zinc-blende SiGe, Si-site Hg, chemically ordered alloy, total spin moment of 2 μ_B in the 0 charge state and 1 μ_B in the -1 charge state | HSE06 hybrid DFT (remark: the spin is unsure; such values missed their lab check) | relaxation energy in charge state 0, from the equilibrium geometry of charge state -1: 0.08 eV | Huang–Rhys factor on the q = 0 potential energy surface, starting from the q = -1 structure: 6.8 | effective phonon energy at charge 0, 0/-1 configuration coordinate: 12 meV | relaxation energy in charge state -1, from the equilibrium geometry of charge state 0: 0.11 eV | Huang–Rhys factor on the q = -1 potential energy surface, starting from the q = 0 structure: 7.6 | effective phonon energy at charge -1, 0/-1 configuration coordinate: 15 meV
wurtzite GaN in P63mc, Mo on Ga's site, net spin 0 μB at charge +3 and 1 μB at charge +2 | HSE06 hybrid DFT (remark: such values missed their lab check) | relaxation energy in charge state +3, from the equilibrium geometry of charge state +2: 0.62 eV | Huang–Rhys factor on the q = +3 potential energy surface, starting from the q = +2 structure: 11 | effective phonon energy at charge +3, +3/+2 configuration coordinate: 52 meV | relaxation energy in charge state +2, from the equilibrium geometry of charge state +3: 0.63 eV | Huang–Rhys factor on the q = +2 potential energy surface, starting from the q = +3 structure: 11 | effective phonon energy at charge +2, +3/+2 configuration coordinate: 51 meV
monoclinic hafnium oxide, C interstitial, spin state with total moment 0 μB for defect charge 0 and 1 μB for defect charge -1, metastable form of the defect at charge -1 | HSE06 hybrid DFT (remark: one charge is never the lowest (negative U); such values missed their lab check) | relaxation energy in charge state 0, from the equilibrium geometry of charge state -1: 1.93 eV | Huang–Rhys factor on the q = 0 potential energy surface, starting from the q = -1 structure: 60 | effective phonon energy at charge 0, 0/-1 configuration coordinate: 29 meV | effective phonon energy at charge -1, 0/-1 configuration coordinate: 27 meV
Si2N2O in Cmc21, vacancy of N, net spin 0 μB at charge +3 and 1 μB at charge +2 | r2SCAN meta-GGA (remark: the same atoms are lower as another defect; one charge is never the lowest (negative U); from an extrapolated curve; such values missed their lab check) | relaxation energy in charge state +3, from the equilibrium geometry of charge state +2: 1.69 eV
β-silicon nitride in P6<sub>3</sub>/m, No. 176, Si-site Os, total spin moment of 0 μB in the -2 charge state and 1 μB in the -3 charge state | DD-r2SCAN (remark: one charge is never the lowest (negative U); the spin is unsure; such values missed their lab check) | relaxation energy in charge state -2, from the equilibrium geometry of charge state -3: 1.30 eV | Huang–Rhys factor on the q = -2 potential energy surface, starting from the q = -3 structure: 27 | effective phonon energy at charge -2, -2/-3 configuration coordinate: 42 meV | relaxation energy in charge state -3, from the equilibrium geometry of charge state -2: 0.93 eV | Huang–Rhys factor on the q = -3 potential energy surface, starting from the q = -2 structure: 22 | effective phonon energy at charge -3, -2/-3 configuration coordinate: 35 meV
4H-SiC in P63mc, Ni on Si's site, on the hexagonal site of Si, net spin 3 μB at charge -1 and 2 μB at charge -2 | DD-r2SCAN (remark: such values missed their lab check) | relaxation energy in charge state -1, from the equilibrium geometry of charge state -2: 0.30 eV | Huang–Rhys factor on the q = -1 potential energy surface, starting from the q = -2 structure: 4.3 | effective phonon energy at charge -1, -1/-2 configuration coordinate: 61 meV | relaxation energy in charge state -2, from the equilibrium geometry of charge state -1: 0.31 eV | Huang–Rhys factor on the q = -2 potential energy surface, starting from the q = -1 structure: 4.3 | effective phonon energy at charge -2, -1/-2 configuration coordinate: 62 meV
sapphire (alumina), O-site Br, total spin moment of 0 μB in the +1 charge state and 1 μB in the 0 charge state | HISS (remark: one charge is never the lowest (negative U); such values missed their lab check) | relaxation energy in charge state +1, from the equilibrium geometry of charge state 0: 3.30 eV
germanium, Ge self-interstitial, total spin moment of 0 μB in the +2 charge state and 1 μB in the +1 charge state | r2SCAN meta-GGA (remark: one charge is never the lowest (negative U); one charge would lose its carrier to a band; such values missed their lab check) | relaxation energy in charge state +2, from the equilibrium geometry of charge state +1: 0.93 eV
IGZO in P2/m, No. 10, indium–oxygen divacancy, cation-ordered, In site with 6 O neighbours (mean 2.19 Å) and O site with 3 In + 1 Zn neighbours (mean 2.12 Å), moment 1 μB in charge state +2 and 2 μB in charge state +1, metastable configuration at charge +1 | HISS (remark: one charge is never the lowest (negative U); such values missed their lab check) | relaxation energy in charge state +2, from the equilibrium geometry of charge state +1: 1.23 eV | Huang–Rhys factor on the q = +2 potential energy surface, starting from the q = +1 structure: 56 | effective phonon energy at charge +2, +2/+1 configuration coordinate: 19 meV | effective phonon energy at charge +1, +2/+1 configuration coordinate: 17 meV | full width at half maximum of the emission band at 0 K for hole capture at charge +1: 0.46 eV
silicon, substitutional Se impurity paired with the O interstitial, total spin moment of 0 μB in the +2 charge state and 1 μB in the +1 charge state | HISS (remark: such values missed their lab check) | relaxation energy in charge state +2, from the equilibrium geometry of charge state +1: 0.22 eV | Huang–Rhys factor on the q = +2 potential energy surface, starting from the q = +1 structure: 8.8 | effective phonon energy at charge +2, +2/+1 configuration coordinate: 25 meV | relaxation energy in charge state +1, from the equilibrium geometry of charge state +2: 0.08 eV | Huang–Rhys factor on the q = +1 potential energy surface, starting from the q = +2 structure: 4.6 | effective phonon energy at charge +1, +2/+1 configuration coordinate: 17 meV
hafnium silicate in I4<sub>1</sub>/amd, No. 141, Si-site P, total spin moment of 1 μB in the 0 charge state and 0 μB in the -1 charge state | HSE06 hybrid DFT (remark: one charge is never the lowest (negative U); it has rearranged away from the named sites; such values missed their lab check) | relaxation energy in charge state 0, from the equilibrium geometry of charge state -1: 3.02 eV | relaxation energy in charge state -1, from the equilibrium geometry of charge state 0: 2.33 eV
cubic indium oxide, vacancy on the O sublattice paired with the H interstitial, spin state with total moment 1 μB for defect charge +2 and 0 μB for defect charge +1, metastable form of the defect at charge +1 | HSE06 hybrid DFT (remark: one charge is never the lowest (negative U); the pair isn't bound at some charges; from an extrapolated curve; such values missed their lab check) | relaxation energy in charge state +1, from the equilibrium geometry of charge state +2: 0.40 eV | Huang–Rhys factor on the q = +1 potential energy surface, starting from the q = +2 structure: 16
α-quartz silica in P3<sub>2</sub>21, No. 154, O-site F, spin state with total moment 1 μB for defect charge 0 and 0 μB for defect charge -1, metastable form of the defect at charge 0 | HSE06 hybrid DFT (remark: one charge is never the lowest (negative U); it has rearranged away from the named sites; such values missed their lab check) | relaxation energy in charge state 0, from the equilibrium geometry of charge state -1: 2.75 eV | relaxation energy in charge state -1, from the equilibrium geometry of charge state 0: 3.04 eV
monoclinic ZrO2 in P21/c, Ca on Zr's site, net spin 1 μB at charge -1 and 0 μB at charge -2 | r2SCAN meta-GGA (remark: one charge is never the lowest (negative U); from an extrapolated curve; such values missed their lab check) | relaxation energy in charge state -1, from the equilibrium geometry of charge state -2: 0.67 eV | Huang–Rhys factor on the q = -1 potential energy surface, starting from the q = -2 structure: 20
aluminum nitride, Al-site Y paired with a vacancy on the Al sublattice, spin state with total moment 2 μB for defect charge +1 and 3 μB for defect charge 0, metastable form of the defect at charge 0 | r2SCAN meta-GGA (remark: the same atoms are lower as another defect; a lower electronic state was found; such values missed their lab check) | relaxation energy in charge state +1, from the equilibrium geometry of charge state 0: 1.20 eV | Huang–Rhys factor on the q = +1 potential energy surface, starting from the q = 0 structure: 26 | effective phonon energy at charge +1, +1/0 configuration coordinate: 41 meV | relaxation energy in charge state 0, from the equilibrium geometry of charge state +1: 1.13 eV | Huang–Rhys factor on the q = 0 potential energy surface, starting from the q = +1 structure: 24 | effective phonon energy at charge 0, +1/0 configuration coordinate: 43 meV
orthorhombic antimony selenide in Pnma, No. 62, Sb-site C, Wyckoff position 4c, coordinated by 5 Se at an average distance of 2.84 Å | HSE06 hybrid DFT (remark: unreliable, as a larger cell changes the relaxation energy greatly; not checked against measurements) | relaxation energy E<sub>rel</sub> (hole capture, initial charge -1): 0.34 eV | average phonon energy for hole capture in charge state -1: 31 meV
zinc oxide, O-site N, total spin moment of 2 μB in the +3 charge state and 1 μB in the +2 charge state | HISS (remark: one charge is never the lowest (negative U); such values missed their lab check) | relaxation energy in charge state +3, from the equilibrium geometry of charge state +2: 1.38 eV | Huang–Rhys factor on the q = +3 potential energy surface, starting from the q = +2 structure: 46 | effective phonon energy at charge +3, +3/+2 configuration coordinate: 27 meV | relaxation energy in charge state +2, from the equilibrium geometry of charge state +3: 1.51 eV | Huang–Rhys factor on the q = +2 potential energy surface, starting from the q = +3 structure: 47 | effective phonon energy at charge +2, +3/+2 configuration coordinate: 30 meV
cubic diamond (carbon), substitutional Ni impurity, total spin moment of 3 μB in the -1 charge state and 2 μB in the -2 charge state | HISS (remark: such values missed their lab check) | relaxation energy in charge state -1, from the equilibrium geometry of charge state -2: 0.21 eV | Huang–Rhys factor on the q = -1 potential energy surface, starting from the q = -2 structure: 4.5 | effective phonon energy at charge -1, -1/-2 configuration coordinate: 46 meV | relaxation energy in charge state -2, from the equilibrium geometry of charge state -1: 0.19 eV | Huang–Rhys factor on the q = -2 potential energy surface, starting from the q = -1 structure: 4.2 | effective phonon energy at charge -2, -1/-2 configuration coordinate: 45 meV